{"compound": "interstitial C atom at the (113) twin interface of TiSi2 (C54)", "system": "most stable site, one solute atom per 0.72 nm², with a the shortest axis and c the longest", "method": "r²SCAN", "shortest C-Si distance from the solute [Å]": 1.88, "shortest C-Ti distance from the solute [Å]": 2.03, "Bader charge of the C solute [e]": -2.25, "Voronoi volume of the C solute [Å³]": 9.6}
{"compound": "interstitial C at the tetragonal WSi2(110)/Ti-terminated TiN(111) interface", "system": "most stable solute position, Γ = 1/0.71 atoms/nm², 4:9 interface supercell, twisted by 0.2°, TiN lattice strained 1.2% and 0.4%", "method": "r²SCAN", "remark": "an idealized interface, with no sites tried inside the TiN", "shortest C-Si distance from the solute [Å]": 1.84, "shortest C-Ti distance from the solute [Å]": 2.12, "shortest C-W distance from the solute [Å]": 2.46, "Bader charge of the C solute [e]": -2.49, "Voronoi volume of the C solute [Å³]": 9.5}
{"compound": "interstitially dissolved C at the (111) twin boundary in NiSi of MnP type", "system": "most energetically favourable site, 1 impurity atom per 1.14 nm²", "method": "r²SCAN", "shortest C-Si distance from the solute [Å]": 1.90, "shortest C-Ni distance from the solute [Å]": 1.98, "Bader charge of the C solute [e]": -1.94, "Voronoi volume of the C solute [Å³]": 8.5}